Computed values

crystal & theory & remark & result \\
\hline
interstitial H in amorphous InGaZnO4 (cooled at 270 K/ps) & DD-PBE0 & a learned potential made the glass; not checked against measurements; some of its traps are shallow in r2SCAN, and may ionise in a larger cell & standard deviation over samples of the +1/-1 transition level, between each charge's most stable site 0.25 eV \\
adsorbed SiF$_2$I$_2$ on the Si termination of C49-TiSi$_2$(021) (indexed with a < c < b) & rev-vdW-DF2 & - & ΔZPE of adsorption 0.02 eV; net QTAIM charge on the adsorbate -0.02 e; change in work function due to adsorption of one adsorbate per 1.36 nm² 0.08 eV; highest adsorbate normal-mode frequency (harmonic approximation) 914 cm-1 \\